First-principles data

## the reaction CH3NCH2* → CH2NCH2* + H* on Si-terminated PtSi(011) (axes b < a < c)
harmonic transition-state theory on r2SCAN+rVV10//rev-vdW-DF2 results
remark: the same calculation in rev-vdW-DF2 missed its lab check on barriers; the barrier may be too low, as DFT didn't follow the whole path
log10 of the forward rate constant in s⁻¹ at 200 °C: -0.1
log10 of the forward rate constant in s⁻¹ at 300 °C: 2.0
log10 of the forward rate constant in s⁻¹ at 400 °C: 3.5
log₁₀(k_−1/s⁻¹), reverse step, per site with θ = 1 for each reacting adsorbate, T = 300 °C: 4.0
log10 of the fraction of gas-phase collisions with the surface that lead to reaction at 300 °C: 0.0

## an SnS-type monolayer of GeS, at -2% biaxial strain, in a form with no polar shift, on the polar form's lattice
DFT-LDA results
remark: not checked against measurements
total energy minus that of the polar form: 47.59 meV per 4-atom cell

## an adlayer of NH2 on Al/Sc-terminated Al3Sc(111), 1.16 nm² cell
rev-vdW-DF2 results
Φ at 0.9 adsorbates per nm²: 4.13 eV
Δq<sub>Bader</sub> per adsorbate (mean, negative for electron gain) at 0.9 nm⁻²: -0.81 e
Φ at 3.4 adsorbates per nm²: 3.32 eV
Δq<sub>Bader</sub> per adsorbate (mean, negative for electron gain) at 3.4 nm⁻²: -0.83 e
Φ at 5.2 adsorbates per nm²: 2.98 eV
Δq<sub>Bader</sub> per adsorbate (mean, negative for electron gain) at 5.2 nm⁻²: -0.83 e

## gaseous c-C2H4O, name: ethylene oxide
PBE0-D3(BJ)//ωB97X-D3(BJ) results
remark: not checked against measurements; the ion is at best metastable
adiabatic electron affinity (rearranged anion): -0.68 eV
anion VDE (rearranged anion structure): 1.58 eV

## adsorbed MoO<sub>2</sub> on silicon-terminated MoSi<sub>2</sub>(10-11) (hexagonal polymorph)
detailed balance with unit sticking on rev-vdW-DF2 results
remark: this method missed its lab check on binding energies
log10 k<sub>des</sub> (s⁻¹) at 200 °C: -44.3
log10 k<sub>des</sub> (s⁻¹) at 300 °C: -33.3
log10 k<sub>des</sub> (s⁻¹) at 400 °C: -25.6

## bare Rh(111), O atom (in CO; bonded to C; one of 2 alike) of reacted W(CO)6 (split into C4O4W (on Rh) and 2 × CO (on Rh)), coverage 1.01 per nm²
r2SCAN on r2SCAN+rVV10 geometries results
remark: other products may be lower
ground-state partial charge on O from Bader analysis: -1.08 e
O Bader charge (core-hole state, incl. hole charge): -0.72 e
gain in QTAIM electron population of the adsorbate due to the core hole (exaggerates the charge transfer): 0.93
range of initial-state O 1s core-level shifts among like atoms (max − min): 0.12 eV

## clean tungsten (110) surface, reaction nPrCOOH → C4H7O2* + H* (by C-H scission; nPrCOOH = butanoic acid), 1.13 nm² cell, gas at 10 Pa
transition-state theory on r2SCAN+rVV10 results
remark: this method missed its lab check on sticking probabilities
log10 k<sub>r</sub> (reverse reaction, k<sub>r</sub> in s⁻¹) at 250 °C: 6.0
lg of the reactive collision probability at the surface at 250 °C: 0.0

## a free-standing (112) film of 3 cation layers cut from tetragonal (P42/nmc) ZrO2, indexed on a 3.6 × 3.6 × 5.2 Å cell, bare, held to its symmetry
r2SCAN+rVV10 results
remark: not checked against measurements; keeps its phase only while its symmetry is held
effective coordination number (ECN) in cation layer 1 from the surface, top and bottom averaged: 4.8
effective coordination number (ECN) in cation layer 2 from the surface, top and bottom averaged: 4.7

## wurtzite AlN with B on 16.7% of the cation sites, (0001) film at -3% biaxial strain, one quasi-random Al40B8N48 cell, single domain
r2SCAN meta-GGA results
remark: not checked against measurements; linear only in small strains
piezoelectric modulus e<sub>31</sub>: -0.77 C/m2
piezoelectric modulus e<sub>15</sub>: -0.46 C/m2
effective thin-film piezoelectric coefficient e<sub>31</sub>,f: -0.71 C/m2

## the Σ7 (321)[-111] symmetric tilt grain boundary in fcc Al, pulled along its normal at 0 K with the lateral lattice held, 52-site bicrystal 4.9 Å across at its narrowest with boundaries 14 Å apart, 450 eV cutoff, strain counted from the clean bicrystal's length
r2SCAN meta-GGA results
distance between the Al-Al neighbours that the load stretches most (at 0% strain): 2.94 Å
largest inscribed sphere radius at 0% strain, with atoms treated as points: 2.2 Å

## rhombohedral LaAlO<sub>3</sub>, interstitial copper atom (Cu<sub>i</sub>), in the lowest form on its migration path
DFT (PBEsol) results
remark: rough, as the host's stress is far from linear; a rival form or path lies close; not checked against measurements
lowest diagonal component of the elastic dipole tensor in its principal axes, for charge state +1 and a Fermi level at the valence band edge (positive if it swells the crystal): 12.7 eV
middle eigenvalue of the elastic dipole tensor, charge state +1, E<sub>F</sub> at the valence band maximum (positive for lattice expansion): 16.2 eV
elastic dipole tensor, max. principal value (q = +1, E<sub>F</sub> at VBM, > 0 for expansion): 26.3 eV

## GaN, nitrogen-boron pair (N<sub>i</sub>–B<sub>Ga</sub>), charge +1, spin 1, about Cs symmetry, nucleus: N with 1 N at 1.27 Å, 1 B at 1.61 Å and 1 Ga at 2.12 Å, part of the defect and with the most spin
PBEsol on HSE06 geometries results
a<sub>iso</sub>(¹⁴N): 11.4 MHz
dipolar hyperfine coupling T of ¹⁴N (A∥ = A<sub>iso</sub> + 2T): 11.7 MHz
e²Qq/h (¹⁴N): 0.87 MHz
spin-up minus spin-down electron count in the atom's Voronoi cell: 0.755 electrons